- bulk polar (Pca21) Hf0.5Zr0.5O2, ordered alloy, at -2% biaxial strain in its (001) plane: r2SCAN+rVV10 (remark: not checked against measurements) spontaneous polarization normal to (001) (counted from cubic fluorite) 60.9 μC/cm²
- BF3 on clean anatase TiO2(101), undissociated, 0.86 molecules/nm²: HSE06-D3//r2SCAN+rVV10 (remark: not checked against measurements) adsorption energy (negative if bound) -1.12 eV
- amorphous InGaZnO4 quenched at 3 K/ps, O atom (bonded to 1 In and 2 Ga; to 2 In and 1 Ga without the defect; 2.84 Å from the defect) at interstitial H (charge -1; as H on metal; nearest metals In at 1.8 Å, Ga at 2.1 Å, Ga at 2.6 Å, Ga at 2.8 Å and Ga at 2.8 Å): LAK on r2SCAN geometries (remark: such values missed their lab check; a learned potential made the glass; usually not the lowest form at this charge; includes a lasting rearrangement of the glass) quadrupole coupling C_Q of ¹⁷O 2.61 MHz
- F_O in a-In2O3, at an O site with original In–O bond lengths of 2.09, 2.14 and 2.17 Å: HISS (remark: a learned potential made the glass; not checked against measurements; one site in one model) reaction energy of filling the O vacancy (negative if favourable) (from ½F2, charge +2 when empty and +1 when filled, Fermi level at the conduction band minimum) -3.83 eV
- ZrCl(NH2)2⁺ → Zr(NH2)2⁺ + Cl (gas phase): ωB97M-V//ωB97X-D3(BJ) (remark: not checked against measurements) dissociation energy at 0 K 5.03 eV
- 4H-SiC [P63mc], O on C's site next to O on C's site, 4H polytype, charge +1, spin 1/2, on the hexagonal site of C and the hexagonal site of C, about C1 symmetry, nucleus: C with 4 Si at 1.87 to 1.89 Å, 1.87 Å from the atom with the most spin: HSE (remark: this charge is never the stable one) principal ¹³C hyperfine value (smallest in size) 30.0 MHz, principal ¹³C hyperfine value (middle in size) 30.6 MHz, principal ¹³C hyperfine value (largest in size) 47.2 MHz, core-polarization part of the isotropic ¹³C hyperfine coupling -4.61 MHz
- bare m-HfO2(-111) surface, surface Hf atom (bonded to 6 O, and to N of the adsorbate; 0.9 Å below the adsorbate-free surface's top heavy atom) beside reacted SiH2(NHtBu)2 (split into C4H12NSi (on Hf and O) and C4H10N (on Hf)), areal coverage of 0.76 per square nanometer: HSE06 ΔSCF on r2SCAN+rVV10 geometries (remark: its lab check passed, but had no case like this; other products may be lower; less sure for a transition metal in a compound) core-level Hf 4f7/2 binding-energy shift (relative to the substrate's own line) 0.31 eV
- Yb-doped antipolar orthorhombic Pbca HfO2 with 6.25% Yb on the cation sites and 1.56% charge-compensating O vacancies on the O sites, fully relaxed Hf30Yb2O63 supercell, one special quasi-random structure: HSE06 on r2SCAN+rVV10 geometries (remark: not checked against measurements; 4f levels left out) calculated band gap (counting any defect levels) 5.0 eV
- interstitial B segregated to the tetragonal MoSi2(110)/TiN(111) interface with Ti termination of the TiN, area per solute 0.71 nm², supercell with 4:9 surface cells, rotation angle 0.1°, in-plane strains in TiN of 0.9% and 0.6%: r²SCAN (remark: not checked against measurements; an idealized interface, with no sites tried inside the TiN; the conductor would break within itself first) free-surface segregation energy from an interstitial site in bulk MoSi2 (negative if bound) (solute on the MoSi2 fracture surface) -1.90 eV
- the gas-phase dissociative electron attachment e⁻ + CH3I → CH3⁻ + I: r2SCAN-D4//ωB97X-D3(BJ) (remark: not checked against measurements) thermochemical threshold energy at 0 K 2.35 eV
- hydroxylated α-cristobalite SiO2(101) with 4.9 single silanols per nm², reaction O-Hf(C5H5)(NMe2)2* + H → O-Hf(C5H5)(NMe2)* + HNMe2 (ligand's removal by a hydrogen atom; following O-H* + HfCp(NMe2)3 → O-Hf(C5H5)(NMe2)2* + HNMe2; the grafted Hf is bonded to one O of the surface), slab model with a 1.63 nm² lateral cell: r2SCAN+rVV10 (remark: not checked against measurements) transition-state energy (relative to the separated reactants) -0.34 eV
- Al3Ni as a non-crystalline solid, structure obtained by quenching the liquid: r2SCAN on PBEsol geometries (remark: not fully relaxed; a learned potential made the glass) density of states at the Fermi level 0.33 states/(eV atom), energy above the Pnma crystal 0.142 eV/atom
- amorphous mixed oxide of indium, gallium and zinc in the atomic proportions 1:4:1, O vacancy (charge +1; the missing O was bonded to 1 In and 2 Ga; nearest metals Ga at 1.5 Å, Ga at 1.8 Å, In at 2.2 Å, Ga at 3.4 Å and In at 3.4 Å): HSE (remark: not checked against measurements; a learned potential made the glass) energy relative to the mean of the two neighbouring charge states (positive if this form is never stable) 0.91 eV
- gaseous TaF4(NCO), name: tetrafluoro(isocyanato)tantalum: r2SCAN-D4//ωB97X-D3(BJ) (remark: not checked against measurements) vertical ionization energy 11.92 eV, adiabatic ionization energy 10.78 eV, vertical electron affinity 0.78 eV, adiabatic electron affinity 1.30 eV, anion vertical detachment energy 2.50 eV
- Si DB with Si_2O backbonding near the interface of HfO2/SiO2/Si(001), 0.6 Å into the Si from interface 1, the upper (001) face of Si against SiO2, total charge 0, reaction: Si-F + H2O → Si-OH + HF: r2SCAN + harmonic transition-state theory (remark: one path at one site in one model; only H's modes are counted, with one too many at the saddle; no tunnelling; not checked against measurements) kinetic isotope effect on the forward rate, hydrogen over deuterium (at 125 °C) 2.1, kinetic isotope effect on the forward rate, hydrogen over deuterium (at 400 °C) 1.5, kinetic isotope effect on the reverse rate, hydrogen over deuterium (at 125 °C) 1.3, kinetic isotope effect on the reverse rate, hydrogen over deuterium (at 400 °C) 1.1
- amorphous In-Zn-O with In:Zn = 1:3, O atom (bonded to 4 Zn at 1.97 to 2.02 Å), pristine structure from quench run 3: r2SCAN with semicore states (remark: such values missed their lab check; a learned potential made the glass) quadrupole coupling C_Q of ¹⁷O -2.19 MHz
- gas-phase reaction Ti(OMe)4(NH2Me) → Ti(OMe)4 + MeNH2: a collision-limit estimate on ωB97M-V//PBE0-D3(BJ) (remark: not checked against measurements) log10 of an upper bound on the high-pressure rate constant in s⁻¹ (200 °C) 12.6
- gas-phase reaction Li(NH2) → Li + NH2: a collision-limit estimate on ωB97M(2)//PBE0-D3(BJ) (remark: not checked against measurements) log10 of an upper bound on the high-pressure rate constant in s⁻¹ (200 °C) -17.3, log10 of an upper bound on the high-pressure rate constant in s⁻¹ (300 °C) -11.6, log10 of an upper bound on the high-pressure rate constant in s⁻¹ (400 °C) -7.5
- amorphous mixed oxide of indium, gallium and zinc in the atomic proportions 1:3:6, O atom (bonded to 1 In and 3 Zn at 1.92 to 2.12 Å), pristine structure from quench run 3: LAK on r2SCAN geometries (remark: such values missed their lab check; a learned potential made the glass) quadrupole coupling C_Q of ¹⁷O 2.77 MHz
- RuSi [Pm-3m], cleavage on the (111) plane, cut between atomic planes 0.84 Å apart, with Ru outermost on one side and Si on the other: r²SCAN traction (at a rigid opening of 0.15 Å) 18.8 GPa, traction (at a rigid opening of 0.3 Å) 28.3 GPa, traction (at a rigid opening of 0.45 Å) 31.8 GPa, traction (at a rigid opening of 0.6 Å) 30.5 GPa, traction (at a rigid opening of 0.8 Å) 26.9 GPa, traction (at a rigid opening of 1.05 Å) 22.9 GPa
- Sc5Pt9Si7 [P-6, no. 174], cell and coordinates from the r²SCAN meta-GGA: r2SCAN + Boltzmann transport with a constant mean free path (remark: this method missed its lab check; so anisotropic that a polycrystal's value can lie far from the mean) ordinary weak-field Hall coefficient at 295 K (negative if electron-like) (field along a) 30.2 ×10⁻¹⁰ m³/C, ordinary weak-field Hall coefficient at 295 K (negative if electron-like) (field along c) -26.6 ×10⁻¹⁰ m³/C, ordinary weak-field Hall coefficient at 295 K (negative if electron-like) (averaged over directions) 11.3 ×10⁻¹⁰ m³/C
- an isolated pair of neutral Ar and Rh atoms, lowest electronic state found, head-on collision, by centre-of-mass energy: scalar-relativistic MP2 (remark: not checked against measurements) distance of closest approach (at 1000 eV) 0.567 Å, distance of closest approach (at 3000 eV) 0.3876 Å
- amorphous Ta4N5 with one added Pd atom, largest interstitial voids as initial sites, relaxed, arithmetic mean over sites: PBEsol on r2SCAN geometries (remark: the same calculation in r2SCAN missed its lab check; a learned potential made the glass; other atoms move most in some hops; the glass settled further at some sites; single hops understate the barrier to diffusion) barrier of the easiest single hop 1.41 eV, solution energy at the easiest hop's saddle (against bulk Pd) 1.76 eV
- PSG with a cation fraction P/(P + Si) of 1/9 (model Si32P4O74), reaction Si-O + H2 → Si-H + H-O of one molecule with one Si-O bond, for one representative 1.63 Å Si–O bond, attacked Si coordinated by 4 O, leaving O by 2 Si, Si–O–Si angle 130°: rev-vdW-DF2 on r2SCAN+rVV10 geometries (remark: the same calculation in r2SCAN+rVV10 missed its lab check on reaction energies; the glass is a bond-switching model) reaction energy (from the free gas and the empty glass, negative if favourable) 1.31 eV